Calculated properties

r2SCAN run on PbHg2Zn2Se5 [I-4m2] finished: formation energy = -0.5 eV per atom
SevenNet-l3i5 (machine-learned potential) run on K3O4F [I4/mmm] finished: shear modulus (Hill average) = 10.89 GPa, Young's modulus (Hill average) = 27.59 GPa, elastic constant C11 = 42.15 GPa, elastic constant C12 = 17.44 GPa, elastic constant C13 = 8.39 GPa, elastic constant C33 = 30.21 GPa
PBEsol run on Cd2OS [P3m1], pressurized to 0.5 GPa finished: lowest optical phonon at the zone centre (negative if imaginary) = 39.53 cm⁻¹
HSE06 run on AuGa2AlAs4 [I-42m] finished: calculated band gap = 0.0 eV
revTPSS run on ordered Zr0.5Ti0.25Hf0.25O2 [Imm2] (remark: doubtful: it includes the strain energy of another functional's geometry) finished: formation energy = -3.3 eV per atom
PBEsol run on RbBa2TaO5 [Immm], under biaxial strain of +0.8% in the (010) plane (remark: without LO-TO splitting) finished: highest zone-center phonon frequency = 667 cm⁻¹
LDA run on BaPdO3 [Pm-3m] finished: volume = 13 Å³ per atom
PBEsol run on Ir2Si [Fm-3m] finished: formation energy = -0.5 eV per atom
PBEsol run on CaMg2AsBi [P3m1] finished: bulk modulus = 45 GPa
r2SCAN+D4 run on Ga5Al2As4Sb3 [R3m] finished: volume = 25 Å³ per atom
PBEsol run on Ca2SeS2 [C2/m] (remark: doubtful) finished: static dielectric constant = 25
SCAN+rVV10 run on InGa2Sb3 [I-4m2], at 1 GPa finished: volume = 30 Å³ per atom
WC run on FeB-type TiSi [Pnma], under biaxial strain of +0.8% in the (100) plane finished: calculated band gap = 0.0 eV [expt.: unstrained TiSi (Pnma): band gap 0 eV (metallic, no gap)]
PBEsol run on Ca3Cd2 [Immm] finished: formation energy = -0.3 eV per atom
HSE06+D3(BJ) run on In3Ga3S3TeSe2 [P31m] finished: formation energy = -0.6 eV per atom
HSE06+BSE run on monoclinic Ba2BiTaO6, uniaxial strain ∥ [001]: -2% finished: refractive index at 589 nm with excitons = 2.449
PBEsol run on O3-NaCoO2, under biaxial strain of +1% in the (0001) plane (remark: doubtful) finished: strain normal to the (0001) plane = -0.618 %
PBEsol run on MgBe4S2Se3 [R3m] finished: elastic Debye temperature = 424.2 K
v2-sregTM run on ZnTl2 [I4/mcm] finished: density of states within about 0.2 eV of the Fermi level = 0.436 states/eV per atom
PBEsol run on Ag2HgSiSe3Te [Cm], under biaxial strain of +1.5% in the (001) plane (remark: without LO-TO splitting) finished: highest zone-center phonon frequency = 383 cm⁻¹
r2SCAN run on Co2RhNi3Cd6 [Immm] finished: density of states within about 0.4 eV of the Fermi level = 0.525 states/eV per atom, largest spin moment on one atom = 1.812 μB
LDA run on Sr2SeF2 [I4/mmm] finished: volume = 20 Å³ per atom
LDA run on SrAu5 [P6/mmm], in the SrPt5 lattice (remark: without LO-TO splitting) finished: highest zone-center phonon frequency = 276 cm⁻¹
r2SCAN run on ordered YAl0.75Ga0.25O3 [P-1] (remark: without LO-TO splitting) finished: highest zone-center phonon frequency = 724 cm⁻¹
PBEsol run on Hf2GaBi3 [P-4m2], under biaxial strain of -4.5% in the (001) plane finished: lowest optical phonon at the zone centre (negative if imaginary) = 66.90 cm⁻¹
HSE06 run on ordered Ga0.2Al0.8N [R3m] finished: calculated smallest direct gap = 4.552 eV
PET-OMat-S (machine-learned potential) run on ordered Mg0.5Cd0.25Zn0.25O [R-3m] finished: lowest optical phonon at the zone centre (negative if imaginary) = 85.33 cm⁻¹, mean lattice thermal conductivity at 300 K = 5.627 W/(m K), lattice thermal conductivity across the c axis at 300 K = 6.465 W/(m K), lattice thermal conductivity along the c axis at 300 K = 3.951 W/(m K), mean lattice thermal conductivity at 300 K with a single isotope of each element = 5.721 W/(m K)
PBEsol+DMFT run on CaCoMnGe2 [I-4m2] finished: largest lasting moment of a d shell in the paramagnet = 2.294 μB, largest instantaneous moment of a d shell = 2.810 μB
PBEsol run on YAlO3 [P2_1/m] finished: static dielectric constant = 9 [expt.: YAlO3 (orthorhombic, Pnma): static permittivity 16 (at 1 MHz)]
PBEsol run on SrScPd2Al [I-4m2] finished: resistivity at 300 K = 27 μΩ cm
MACE-MPA-0 (machine-learned potential) run on YScSn [P4/nmm] (remark: without LO-TO splitting) finished: highest zone-center phonon frequency = 199 cm⁻¹
r2SCAN run on SrMn2Sb2 [P-3m1], +2% biaxial strain in the (0001) plane (remark: not the ground state; doubtful: it relaxed to a cell whose proportions differ from the given one's by over 8%) finished: volume = 30 Å³ per atom